Crystal  System  Theory  Remark  l = 0 component of the spin population in the atom's PAW augmentation sphere [electrons]
InGaZnO<sub>4</sub> (amorphous, quench rate = 3 K/ps)  H atom (neighbours In at 1.77 Å (which has 5 O); nearest O at 2.44 and 2.62 Å) at an O vacancy holding one H (charge 0; as H on metal; the missing O was bonded to 1 In, 1 Ga and 2 Zn; nearest metals Ga at 1.8 Å, Zn at 2.1 Å, In at 2.4 Å, Zn at 2.5 Å and Ga at 3.5 Å)  HSE06 on r2SCAN geometries  a learned potential made the glass; it may ionize in a larger cell; this form is never the stable one in HSE06  0.015